revPBE0 run on LiCuInAlTe2S2 (P1) finished: theoretical electronic band gap = 3.0 eV